| formula | case | method | remark | energy of the heaped or upright form less the flat-lying form [eV] |
|---|---|---|---|---|
| Ru_4/m-HfO2(-111) (clean surface) | before reaction with the surface | rev-vdW-DF2 | the same calculation in r2SCAN+rVV10 missed its lab check | 0.38 |
| Ni_2 cluster supported on a WSe2 monolayer | before reaction with the surface | DFT (PBEsol) | the same calculation in r2SCAN+rVV10 missed its lab check; an atom lies within the surface; the flat form isn't level | 1.42 |
| Ru 6-mer on monolayer hexagonal BN | before reaction with the surface | r2SCAN+rVV10 | this method missed its lab check | -3.46 |
| a 6-atom Ru cluster on bare wurtzite ZnO(10-10) | unreacted with the surface | DFT (PBEsol) | the same calculation in r2SCAN+rVV10 missed its lab check; the flat form isn't level | -1.16 |
| W_2 on TiN(111) with the next N plane completely substituted by O | before reaction with the surface | r2SCAN+rVV10 | this method missed its lab check; rests on an intact structure that is metastable against reacting with the surface; an idealized termination | 0.94 |
| Rh6 cluster adsorbed on clean RuAl(110) | before reaction with the surface | RPBE | the same calculation in r2SCAN+rVV10 missed its lab check; a larger cell may hold a lower, longer shape | 1.10 |
| Pt5 cluster on W(110) | before reaction with the surface | RPBE | the same calculation in r2SCAN+rVV10 missed its lab check | 2.15 |
| Cu_4 cluster supported on a MoS2 monolayer | before reaction with the surface | r2SCAN+rVV10 | this method missed its lab check | 0.15 |
| Sn3 cluster adsorbed on clean GaN(10-10) | before reaction with the surface | r2SCAN+rVV10 | this method missed its lab check | 1.39 |
| cluster of 4 iridium atoms on a silanized, (101)-oriented α-cristobalite SiO2 substrate with 2.4 trimethylsilyloxy and 2.4 OH groups per square nanometre | before reaction with the surface | DFT (PBEsol) | the same calculation in r2SCAN+rVV10 missed its lab check; may include a change of the surface itself; an atom lies within the surface; rests on an intact structure that is metastable against reacting with the surface; the flat form isn't level | 0.41 |
| Ru4 cluster adsorbed on clean TiC(100) | before reaction with the surface | DFT (PBEsol) | the same calculation in r2SCAN+rVV10 missed its lab check; a much lower form may have been missed; its magnetic state differs between methods | 2.91 |
| Pt4 cluster adsorbed on clean TaC(100) | before reaction with the surface | r2SCAN+rVV10 | this method missed its lab check | 0.03 |
| cluster of 3 Rh atoms on graphene | before reaction with the surface | DFT (PBEsol) | the same calculation in r2SCAN+rVV10 missed its lab check | 0.43 |
| cluster of 6 Au atoms on Si(111) with each top Si atom bonded to one CH3 | before reaction with the surface | r2SCAN+rVV10 | this method missed its lab check | 0.12 |
| Cu_5 on clean Ge(100)-p(2×2) with buckled dimers | before reaction with the surface | r2SCAN+rVV10 | this method missed its lab check; may include a change of the surface itself; an atom lies within the surface | -0.23 |
| Pt_2 adsorbed on pristine β-Si3N4(0001) | before reaction with the surface | HSE06+D3(BJ)//r2SCAN+rVV10 | the same calculation in r2SCAN+rVV10 missed its lab check; the surface is metastable, as it has a lower form | 3.84 |
| Nb4 cluster on Cu(111) | before reaction with the surface | RPBE | the same calculation in r2SCAN+rVV10 missed its lab check | 0.81 |
| W_4 cluster on the clean α-Al2O3(0001) surface | before reaction with the surface | rev-vdW-DF2 | the same calculation in r2SCAN+rVV10 missed its lab check; the flat form isn't level | -0.52 |
| Ir3 cluster on Ir(111) | before reaction with the surface | DFT (PBEsol) | the same calculation in r2SCAN+rVV10 missed its lab check | 1.48 |
| Cu4 cluster adsorbed on clean RuO2(110) | before reaction with the surface | r2SCAN+rVV10 | this method missed its lab check; the slab's magnetism may be an artefact | 0.83 |
| Sb_6 adsorbed on pristine β-Mo2N(001) | before reaction with the surface | DFT (PBEsol) | the same calculation in r2SCAN+rVV10 missed its lab check | 1.63 |
| W_2 cluster supported on a MoSe2 monolayer | before reaction with the surface | HSE06+D3(BJ)//r2SCAN+rVV10 | the same calculation in r2SCAN+rVV10 missed its lab check; rests on an intact structure that is metastable against reacting with the surface | 0.10 |
| Ni5 cluster on Ta(110) | before reaction with the surface | r2SCAN+rVV10 | this method missed its lab check | 1.60 |
| 4-atom tin nucleus on clean θ-TaN(0001) (Ta-terminated) | before reaction with the surface | DFT (PBEsol) | the same calculation in r2SCAN+rVV10 missed its lab check; a larger cell may hold a lower, longer shape | 1.55 |